Task: estimate the TASK on r²SCAN geometries result for substitutionally C-doped InAlP<sub>2</sub> (P-4m2, 6.25% of P sites, 1.4×10²¹ cm⁻³) (ordered alloy, periodic array of neutral dopants, at the undoped r2SCAN lattice, no spin-orbit coupling) (remark: not checked against measurements).
Answer: number of free holes per dopant atom 1

Task: estimate the r²SCAN+rVV10 result for SiMe3(NMe2) adsorbed on β-Si3N4(0001) with 6.0 Si-H and 6.0 NH per nm² (coverage 0.67 per nm², intact) (remark: not checked against measurements).
Answer: adsorption energy, negative when adsorption is favourable -0.57 eV

Q: What does LC-ωPBE-D3(BJ)/SMD//B3LYP-D4 give for the aqueous cleavage of the Si-Ge bond of SiH2(OH)-GeH3 (a cluster model of SiGe) by acid hydrolysis with H3O⁺ (3 further explicit waters, etchant at 1 mol/L, direct path with no adduct) (remark: this method missed its lab check; in ωB97M-V/SMD it lies below a neighboring minimum, so is no barrier from that side; probably too high, as the hydronium must stay beside the bond)?
A: The Gibbs free energy change from the isolated reactants to the second transition state (involving 2 H transfers) at 25 °C is 122.3 kJ mol⁻¹.

Task: estimate the optB88-vdW//rev-vdW-DF2 result for TaBr<sub>5</sub>* → TaBr<sub>4</sub>* + Br* on TaSi<sub>2</sub>(10-12), Si-terminated, 3.9 N(CH<sub>3</sub>)<sub>2</sub> nm⁻² precoverage (1.53 nm² cell) (remark: the same calculation in rev-vdW-DF2 missed its lab check on clean surfaces' barriers; the surface itself rearranges; it binds differently on the clean surface).
Answer: transition-state energy relative to that on the clean surface, both referenced to the gas phase 1.58 eV

Task: estimate the r²SCAN ΔSCF on r²SCAN+rVV10 geometries result for a surface O atom (bonded to 4 La; 0.6 Å below the adsorbate-free surface's top heavy atom) beside intact adsorbed pyridine on clean hexagonal La<sub>2</sub>O<sub>3</sub>(0001) (coverage 0.83 per nm²) (remark: its lab check passed, but had no case like this; the substrate's O line converged slowly).
Answer: O 1s CLS in the initial-state approximation, relative to the substrate peak -0.20 eV

Task: estimate the DD-PBE0 on HSE06 geometries result for a complex of a substitutional Ga impurity at the Zn site and a substitutional Ag impurity at the Zn site in wurtzite zinc oxide (charge +1, spin 1/2, about C1 symmetry, nucleus: O with 3 Zn at 1.93 to 1.99 Å and 1 Ag at 2.08 Å, 2.08 Å from the atom with the most spin).
Answer: isotropic ¹⁷O hyperfine constant A<sub>iso</sub> -20.3 MHz, anisotropic ¹⁷O hyperfine coupling constant b (A∥ = a + 2b) -23.8 MHz, eQV_zz/h at the ¹⁷O nucleus -1.87 MHz and N↑ − N↓ in the atom's Voronoi cell 0.141 electrons

Q: What does rev-vdW-DF2 give for Al(CH<sub>3</sub>)<sub>2</sub>Cl on N(CH<sub>3</sub>)<sub>2</sub>-covered, Al-terminated Al<sub>3</sub>Ti(110) (N(CH<sub>3</sub>)<sub>2</sub> coverage 3.6 nm⁻²) (1.4 nm² cell) (remark: this method missed its lab check on clean surfaces; an adsorbed state may be short-lived; an adsorbate has partly split; it binds differently on the clean surface)?
A: The change in E<sub>ads</sub> with respect to the pristine surface (positive = less strongly bound) is 0.50 eV.

Q: What does DFT-r2SCAN give for β-Ga2O3 (C2/m) with Se on 5.56% of the O sites (3.2×10²¹ cm⁻³) (periodic array of neutral dopants, site beside 3 Ga (1 of them tetrahedral), at the undoped r2SCAN lattice, site symmetry m) (remark: not checked against measurements)?
A: The average bond length around Se is 2.301 Å, the smallest first-neighbour distance around selenium is 2.230 Å, the max. Se NN distance is 2.336 Å, the off-site displacement of the selenium atom is 0.54 Å and the mean nearest-neighbour distance at the substitution site in the pristine host is 1.909 Å.

Task: estimate the rev-vdW-DF2 result for the reaction Ir(EtCp)(cod)* → Ir(EtCp)* + cod* on Ir(111) precovered with 1.2 (EtCp) per nm² (1.61 nm² cell, cod: 1,5-cyclooctadiene) (remark: a lower path, on which other bonds change too, may exist; DFT didn't follow the whole path).
Answer: stretched Ir-C bond length in the TS geometry (bond breaking) 2.06 Å, modulus of the imaginary harmonic frequency of the transition structure on a rigid slab 140 1/cm, net Bader charge on the adsorbate in the activated complex 0.22 e and ZPE difference between transition state and initial state -0.13 eV

Q: What does rev-vdW-DF2 give for the decomposition step of surface-bound cyclic C(CH<sub>2</sub>CH<sub>3</sub>)CH<sub>2</sub>CH<sub>2</sub>CH<sub>2</sub>CH<sub>2</sub> to cyclic C(CH<sub>2</sub>CH<sub>3</sub>)CH<sub>2</sub>CH<sub>2</sub>CH<sub>2</sub>CH plus adsorbed H on Co/Si-terminated CoSi<sub>2</sub>(110)?
A: The stretched C-H bond length in the TS geometry (bond breaking) is 1.50 Å, the modulus of the imaginary harmonic frequency of the transition structure on a rigid slab is 612 1/cm, the net Bader charge on the adsorbate in the activated complex is -0.21 e and the ZPE difference between transition state and initial state is -0.12 eV.

Task: estimate the DFT-HSE06 result for Ti on Ge's site in Ge4SeS3 (P-1) (an ordered alloy, on the 2i site with 3 S neighbours at a mean 2.44 Å) (remark: less sure for a partly filled d or f shell; a charge may not be stable; this method missed its lab check).
Answer: (0/2−) level relative to the valence band maximum 1.48 eV and (0/2−) level's depth below the conduction band minimum 0.16 eV

Q: What does TASK give for interstitial O near the interface of orthorhombic Hf0.5Zr0.5O2(100) on amorphous SiO2 (0.4 Å into the orthorhombic Hf0.5Zr0.5O2 from interface 1, bonded to 1 Hf + 2 O at charge +2, bonded to 1 Hf + 1 Si + 1 Zr at charge -2) (remark: one site in one model; the defect moves or rebonds away from this site; its depth differs with its charge; the same calculation in HSE06 missed its lab check)?
A: The defect effective U parameter centered on charge state +1 is 0.67 eV and the defect effective U parameter centered on charge state 0 is 0.89 eV.

Q: What does rev-vdW-DF2 give for interstitial Co inside the layer in free-standing monolayer 1T-HfS2 (remark: the same atoms are lower as another defect; not checked against measurements)?
A: The E<sub>f</sub> (q = 0) vs. hcp Co is 1.24 eV.

Q: What does r²SCAN+rVV10//rev-vdW-DF2 give for SiH<sub>3</sub>SiH<sub>2</sub>SiH<sub>2</sub> adsorbed on Co/Si-terminated CoSi(100) precovered with 1.3 iPr-amd per nm² (1.56 nm² cell, iPr-amd: N,N'-diisopropylacetamidinate) (remark: the same calculation in rev-vdW-DF2 missed its lab check on clean surfaces; an adsorbate has partly split; an adsorbed state may be short-lived; the clean surface was searched harder than the layer; the slab's lower magnetic state isn't used; the clean surface's cell may differ in width)?
A: The change in E<sub>ads</sub> with respect to the pristine surface (positive = less strongly bound) is 0.84 eV.

Q: What does LAK on r²SCAN geometries give for an O atom (of a hydroxyl; neighbours Ga at 1.87 Å (which has 4 O), Ga at 1.91 Å (4 O); H at 1.009 Å; 1.01 Å from the defect) at interstitial H (charge +1; as a hydroxyl; nearest metals Ga at 2.4 Å, Ga at 2.5 Å, Ga at 2.5 Å, Zn at 3.0 Å and Ga at 3.1 Å) in amorphous GaZnO_x (Ga/Zn = 5/1) (remark: such values missed their lab check; a learned potential made the glass; the sign means little, as η is near 1)?
A: The NQCC C_Q for ¹⁷O is 4.95 MHz and the EFG asymmetry parameter η is 0.91.

Task: estimate the HSE06 on r²SCAN geometries result for an In atom (bonded to 6 O at 2.13 to 2.33 Å) in amorphous InZnO_x (In/Zn = 5/1) (defect-free, quenched sample 4) (remark: such values missed their lab check, which had only other elements; a learned potential made the glass).
Answer: C_Q (e²qQ/h) of ¹¹⁵In 143 MHz